α-cristobalite SiO2(101) with 4.9 single silanols per nm², band of the bend of OH bonded to Hf and Si (mixed with the wag of NH2 bonded to Hf and N; one mode per cell) at the reacting site after the step O-HfCl3* + N2H4 → O-HfCl2(NHNH2)* + HCl (earlier: HfCl4 binds at O-H and loses Cl as HCl), 1.6 nm² cell by r²SCAN+rVV10 (remark: the product may have lower forms) → contribution of the assigned motion to the band 35 %
β-Si3N4(0001) functionalized with NH2 at 6.0/nm² and NH at 6.0/nm², band of the N-C stretch of CH3 bonded to N (mixed with the C-C stretch of CH3 bonded to C; the 2nd highest in wavenumber of 3 such; one mode per cell) at the reacting site after the step N-H* + Hf(NEtMe)4 → N-Hf(NEtMe)3* + HNEtMe, A_cell = 1.5 nm² by r²SCAN+rVV10 (remark: the product may have lower forms) → contribution of the assigned motion to the band 40 %
hydroxylated bixbyite-phase In2O3(111) with 3.4 × 10¹⁴ bridging OH per cm², band of the symmetric Hf-Cl stretch of Cl bonded to Hf (mixed with the antisymmetric In-O stretch of OH bonded to three In; one mode per cell) at the reacting site after the step O-H* + HfCl4 → O-HfCl3* + HCl, A_cell = 1.8 nm² by r²SCAN+rVV10 (remark: the product may have lower forms; less sure, as it couples to atoms that were held) → contribution of the assigned motion to the band 68 %
Si(001)-(2×1):H surface, band of the bend of SiH bonded to two Si and Sn (mixed with the bend of SiH bonded to three Si; the higher in wavenumber of 2 such; one mode per cell) at the reacting site before the step H* + H* → H2(g) (at neighbouring atoms of two dimers in one row (Si-H and Sn-H)), A_cell = 2.4 nm² by r²SCAN+rVV10 → contribution of the assigned motion to the band 75 %
bare Mo(110), band of the skeletal bend at C bonded to O and W (mixed with the skeletal bend at W bonded to five C and four Mo; skeletal bend at C bonded to three Mo, O and W; 3 modes per cell) at the reacting site after the step W(CO)6 → W(CO)5* + CO*, 1.1 nm² cell by r²SCAN+rVV10 (remark: the product may have lower forms) → contribution of the assigned motion to the band 23 %
HfO2(-111) (monoclinic, hydroxylated, terminal OH 2.3/nm², bridging OH 2.3/nm²), band of the Hf-O stretch of OH bonded to two Hf (one mode per cell) at the reacting site after the step O-MoF5* + H2O → O-MoF4(OH)* + HF (earlier: MoF6 binds at O-H and loses F as HF), A_cell = 1.3 nm² by r²SCAN+rVV10 (remark: other bonds also changed, which the equation doesn't show; the product may have lower forms; less sure, as it couples to atoms that were held) → contribution of the assigned motion to the band 70 %
(10-10) surface of AlN with one NH2 group bonded to each outermost aluminum and one hydrogen atom to each outermost nitrogen, band of the wag of NH2 bonded to Hf (mixed with the rock of NH2 bonded to Hf; one mode per cell) at the reacting site before the step N-H* + N-Hf(NH2)3* → (N)2Hf(NH2)2* + NH3 (earlier: HfCl4 binds at N-H and loses Cl as HCl, then NH3 replaces the grafted group's Cl with NH2, releasing HCl (three times)), A_cell = 0.9 nm² by r²SCAN+rVV10 (remark: less sure, as it couples to atoms that were held) → contribution of the assigned motion to the band 50 %
hydroxylated α-Al2O3(0001), with 15.3 bridging OH per nm², band of the Si-O stretch of O bonded to two Al and Si (mixed with the skeletal bend at Si bonded to three C and O; one mode per cell) at the reacting site after the step O-H* + SiMe3Cl → O-SiMe3* + HCl, 1.4 nm² cell by r²SCAN+rVV10 (remark: the product may have lower forms) → contribution of the assigned motion to the band 44 %
(2×1)-reconstructed Si0.5Ge0.5(100) surface with each dimer atom capped by a single H, band of the antisymmetric deformation of CH3 bonded to C (mixed with the scissor of CH2 bonded to C and N; antisymmetric deformation of CH3 bonded to N; 8 modes per cell) at the reacting site after the step Si-H* + Hf(NEtMe)4 → Si-Hf(NEtMe)3* + HNEtMe, A_cell = 1.2 nm² by r²SCAN+rVV10 (remark: one random arrangement of the alloy; the product may have lower forms) → contribution of the assigned motion to the band 56 %
bare Ru(0001), band of the skeletal bend at N bonded to two C and two Ru (mixed with the rock of CH3 bonded to N; symmetric Ru-N stretch of N bonded to two C and two Ru; the highest in wavenumber of 3 such; one mode per cell) at the reacting site before the step NMe2* → MeN=CH2* + H* (earlier: NMe2 is adsorbed alone), 1.0 nm² cell by r²SCAN+rVV10 → contribution of the assigned motion to the band 50 %
bare Ge(100), with buckled dimers (p(2×2)), band of the rock of CH3 bonded to C (mixed with the rock of CH3 bonded to N; C-C stretch of CH3 bonded to C; the highest in wavenumber of 3 such; 5 modes per cell) at the reacting site after the step Hf(NEtMe)4 → Hf(NEtMe)3* + NEtMe*, 1.3 nm² cell by r²SCAN+rVV10 (remark: the product may have lower forms) → contribution of the assigned motion to the band 40 %
bare surface of amorphous InGaZnO4, band of the rock of CH3 bonded to Ga (mixed with the rock of CH3 bonded to Al; 2 modes per cell) at the reacting site before the step AlMe2* → AlMe* + Me* (earlier: AlMe3 monomer dissociates at its bond to Me), A_cell = 1.2 nm² by r²SCAN+rVV10 (remark: one small patch, and a learned potential made the glass) → contribution of the assigned motion to the band 73 %
clean Ir(111) surface, band of the rock of CH3 bonded to C (mixed with the wag of CH2 bonded to C and Zn; the 2nd highest in wavenumber of 3 such; one mode per cell) at the reacting site before the step ZnEt* → Zn* + Et* (earlier: ZnEt2 dissociates at its bond to Et), A_cell = 1.0 nm² by r²SCAN+rVV10 (remark: noisy force constants) → contribution of the assigned motion to the band 48 %
hydroxylated m-ZrO2(001) (7.5 μ-OH per nm²), band of the antisymmetric Zr-O stretch of OH bonded to two Zr (2 modes per cell) at the reacting site after the step O-H* + MoO2Cl2 → O-MoO2Cl* + HCl, A_cell = 1.1 nm² by r²SCAN+rVV10 (remark: the product may have lower forms; less sure, as it couples to atoms that were held) → contribution of the assigned motion to the band 41 %
clean W(110) surface, band of the bend of CH bonded to two C and Ru (mixed with the C-C stretch of CH bonded to two C and Ru; the 3rd highest in wavenumber of 6 such; 2 modes per cell) at the reacting site after the step RuCp2 → Ru(C5H5)* + C5H5*, A_cell = 1.1 nm² by r²SCAN+rVV10 (remark: the product may have lower forms) → contribution of the assigned motion to the band 79 %
hydroxylated hexagonal La2O3(0001), with 10.0 OH per nm², band of the bend of OH bonded to two La and Mo (mixed with the Mo-O stretch of O bonded to La and Mo; the higher in wavenumber of 2 such; one mode per cell) at the reacting site after the step O-H* + MoO2Cl2 → O-MoO2Cl* + HCl, 1.2 nm² cell by r²SCAN+rVV10 (remark: one of several forms of this termination; the product may have lower forms) → contribution of the assigned motion to the band 57 %